Computed values

Q: What does r2SCAN+rVV10 give for the reaction O-H* + Hf(NEtMe)4 → O-Hf(NEtMe)3* + HNEtMe (Hf(NEtMe)4 = tetrakis(ethylmethylamido)hafnium) on m-ZrO₂(1̄11) hydroxylated with 4.5 bridging OH nm⁻² (1.33 nm² cell) (remark: not checked against measurements)?
A: The adsorbed-product state energy with respect to the isolated reactants is -4.57 eV, the reaction energy from the separated reactants to the separated products is -3.14 eV and the energy of desorption of the volatile product is 1.43 eV.

Task: estimate the scalar-relativistic ωB97M-V result for an isolated Ar⁰–Pb⁰ atom pair (lowest electronic state found, spin-unrestricted) (remark: unlike r2SCAN's).
Answer: net unpaired electron count at an internuclear distance of 0.6 Å 2

Task: estimate the DD-r2SCAN result for V_Si-V_O in α-quartz silica (net spin 1 μB at charge -1 and 0 μB at charge -2) (remark: it has rearranged away from the named sites).
Answer: (1-/2-) defect level above the top of the valence band 6.00 eV and (1-/2-) defect level below the bottom of the conduction band 4.58 eV

Task: estimate the B2GP-PLYP-D3(BJ)//ωB97X-D3(BJ) result for F⁺ fragment ion production via e⁻ + MoHF₄ → MoHF₃ + F⁺ + 2e⁻ in the gas phase (remark: not checked against measurements).
Answer: thermochemical threshold at 0 K 21.20 eV

Task: estimate the HSE result for interstitial phosphorus diffusion in gallium nitride (GaN) (path: the lowest for long-range travel within one plane, charge +3) (remark: not checked against measurements).
Answer: migration energy 1.26 eV, pressure derivative of the migration barrier, dE_m/dP 2.4 Å3, biaxial strain sensitivity of the activation energy for migration, (001) plane, tension positive -265 meV/%, lower limit over orientations of the slope of hopping barrier versus tensile strain, uniaxial loading along [100] -156 meV/% and highest change in migration barrier per unit tensile strain over all orientations, uniaxial stress along [100] -52 meV/%

Task: estimate the ωB97M-V/SMD//B3LYP-D4 with no outer waters result for aqueous [Bi(C6H4O2)(H2O)3]⁺ (roughly square pyramidal, singlet, ligand bound by 2 phenolic O; ligand, in any protonation state: catecholate).
Answer: IAO charge on Bi 1.79 e, intrinsic atomic orbital charge on the catecholate ligand -1.20 e, average IAO charge per water ligand 0.14 e and most positive IAO partial charge among the hydrogen atoms 0.436 e

Q: What does RPBE at r2SCAN's lattice give for interstitial N next to interstitial N in 4H-SiC (P63mc) (4H polytype, charge 0, C1 symmetry)?
A: The minimum N-C bond distance at the defect site is 1.438 Å and the 2nd smallest bond length r(N–C) at the defect centre is 1.462 Å.

Q: What does LAK on r2SCAN geometries give for an O atom (bonded to 1 In and 3 Zn; 2.77 Å from the defect) at interstitial H (charge -1; as H on metal; nearest metals Zn at 1.7 Å, Zn at 1.8 Å, In at 2.8 Å, Zn at 2.9 Å and Zn at 3.1 Å) in amorphous InZnO_x (In/Zn = 1/1) (remark: such values missed their lab check; a learned potential made the glass; usually not the lowest form at this charge)?
A: The ¹⁷O QCC (C_Q) is -2.13 MHz.

Q: What does r²SCAN give for charge-compensated La/Ti co-doped polar orthorhombic ZrO₂ (Pca2_1) with La on 12.5% and Ti on 6.25% of cation sites and vacancies on 3.12% of O sites (stress-free, one quasi-random Zr26La4Ti2O62 cell) (remark: not checked against measurements; the polar phase is strongly distorted)?
A: The cell parameter a is 5.275 Å, the unit-cell parameter b is 5.163 Å and the c-axis length is 5.172 Å.

Task: estimate the PBE0-D3(BJ)//ωB97X-D3(BJ) result for the gas-phase ion-pair formation e⁻ + SnMe2(CF3) → SnMe(CF3)⁻ + CH3⁺ + e⁻ (remark: not checked against measurements).
Answer: thermochemical threshold at 0 K 10.14 eV

Q: What does r2SCAN on r2SCAN+rVV10 geometries give for reacted PCl3 (split into P (on Si) and 3 × Cl (on Si)) on clean (100) surface of silicon with p(2×2) ordering of buckled dimers (coverage 0.85 per nm²) (remark: other products may be lower)?
A: The E_vac(with adsorbate) − E_vac(without adsorbate) is 0.40 eV.

Q: What does RPBE//r2SCAN+rVV10 give for a full inhibitor layer of diethyl disulfide (bound by Et2S2 → 2 C2H5S*) on bare W(110) (1.48 nm² cell, 2.7 molecules per nm²) (remark: r2SCAN+rVV10 missed its lab check on layers' densities and losses)?
A: The mean ΔE_rxn per molecule is -2.81 eV and the reaction energy for re-adsorption of the most weakly bound molecule is -1.49 eV.

Task: estimate the PBE0-D3(BJ)//ωB97X-D3(BJ) result for the gas-phase ion-pair formation e⁻ + MgCp(SH) → MgCp⁺ + SH⁻ + e⁻ (remark: not checked against measurements).
Answer: thermochemical threshold at 0 K 7.97 eV

Q: What does LDA give for an anatase cell of 8 TiO₂ units in which boron replaces 1 of the titanium atoms and fluorine replaces 1 of the oxygen atoms (lowest arrangement found, stress-free, space group P1, the ideal anatase cell's axes a ≤ b) (remark: the same calculation in PBEsol on the r2SCAN+rVV10 structure missed its lab check)?
A: The optical dielectric constant along the a axis is 6.02, the ion-clamped dielectric constant along b is 5.66 and the optical dielectric constant along the c axis is 5.76.

Task: estimate the r²SCAN result for an In atom (with a share of the trapped electrons; neighbours O at 2.09, 2.15, 2.32 and 2.36 Å; nearest metal Ga at 2.67 Å; 1.62 Å from the defect) at an O vacancy (charge 0; the missing O was bonded to 1 In, 2 Ga and 1 Zn; nearest metals Ga at 1.6 Å, In at 1.6 Å, Zn at 1.9 Å, Ga at 3.2 Å and Ga at 3.2 Å) in amorphous multicomponent oxide with In, Ga and Zn cations in a mole ratio of 1:2:1 (remark: such values missed their lab check, which had only other elements; a learned potential made the glass; includes a lasting rearrangement of the glass; the sign means little, as η is near 1).
Answer: ¹¹⁵In nuclear quadrupole coupling constant (C_Q) 239 MHz and electric-field-gradient (EFG) asymmetry η 0.87

Task: estimate the scalar-relativistic MP2 result for an isolated pair of neutral Cr and Mn atoms (lowest electronic state found, head-on collision, by centre-of-mass energy) (remark: not checked against measurements; far from CCSD(T), as second order isn't enough).
Answer: closest-approach distance at 3 eV 1.527 Å, closest-approach distance at 10 eV 1.140 Å and closest-approach distance at 30 eV 1.045 Å

Task: estimate the LDA result for La-doped wurtzite AlN with La on 8.33% of cation sites ((0001) film at +1% biaxial strain, one quasi-random Al44La4N48 cell, single domain) (remark: not checked against measurements).
Answer: elastic stiffness constant C11 315 GPa, elastic stiffness constant C12 127 GPa, elastic stiffness constant C13 112 GPa, elastic stiffness constant C33 302 GPa and elastic stiffness constant C44 96 GPa

Q: What does r2SCAN+rVV10 give for silicon-alloyed rutile TiO₂ containing 1 Si in place of Ti per 8 formula units ((001) film at +2% biaxial strain, space group C2, the ideal rutile cell's axes a ≤ b) (remark: not checked against measurements; functionals disagree on how polar it is; the cell is polar, so this may be a frozen ferroelectric's response; undoped rutile TiO2 comes out much too soft; includes local shifts around the defects)?
A: The formal-charge ionic polarization is 6.0 μC cm⁻².

Q: What does RPBE//rev-vdW-DF2 give for AlH(CH₃)₂(ads) → Al(CH₃)₂(ads) + H(ads) on θ-CuAl₂(001) (Al termination, Cu precoverage 21.9 nm⁻²) (1.46 nm² cell) (remark: the surface itself rearranges; the layer rearranges into a lower form than its reference; an adsorbed state may be short-lived; the layer has a lower arrangement that the search missed; the barrier may be too high, as the path starts above the reactants' lowest state; counts from the reactant's rearranged layer; the layer is metastable; the products may have a lower form, or attract; the top lies below the separated reactants or products)?
A: The reverse barrier referenced to the products adsorbed separately is -0.35 eV.

Task: estimate the ωB97M-V/SMD//B3LYP-D4 with 12 explicit outer waters result for the aqueous binding of C₄H₄O₆²⁻ to [Ca(H₂O)₈]²⁺ yielding [Ca(C₄H₄O₆)(H₂O)₅] + 3 H₂O (ligand, in any protonation state: L-tartrate) (remark: this method missed its lab check; the method's mean absolute error on like measurements is 1.8 log units).
Answer: log10 of the complex formation constant at 25 °C 6.5 and standard Gibbs free energy of reaction at 25 °C -37.1 kJ mol⁻¹

Task: estimate the RPBE//rev-vdW-DF2 result for the decomposition of CH₃O* into HCHO* and H* over the Mo/Si-terminated (110) facet of MoSi₂ in its tetragonal phase (remark: not checked against measurements).
Answer: reaction energy with each species adsorbed separately 0.34 eV

Task: estimate the PBE0-D3(BJ)//ωB97X-D3(BJ) result for the gas-phase dissociative electron attachment e⁻ + B(NHMe)3 → B(NHMe)2 + NHMe⁻ (remark: not checked against measurements).
Answer: thermochemical threshold at 0 K 4.60 eV

Q: What does r2SCAN on r2SCAN+rVV10 geometries give for intact adsorbed NH3 on bare (0001)-oriented β-Si₃N₄ surface (coverage 0.67 per nm²) (remark: the surface is metastable, as it has a lower form)?
A: The E_vac(with adsorbate) − E_vac(without adsorbate) is -0.64 eV.

Task: estimate the PBEsol on r2SCAN+rVV10 geometries result for a freestanding (001)-oriented HfO₂ thin film 6 cation layers thick, cut from the ferroelectric orthorhombic Pca2_1 phase (polar axis c, with 4 H2O taken up on each face and 1 × (H⁺ taken off on the positive face and H⁺ added on the negative face) per 26 Å² cell) (remark: not checked against measurements).
Answer: E_surf (mean of both faces, relative to the crystal and free H2O at 0 K) -1.1 J/m^2, E_form from bulk monoclinic P21/c and free molecular H₂O at 0 K -248.5 meV per cation and E(parent bulk) − E(monoclinic P21/c bulk) 60.0 meV per cation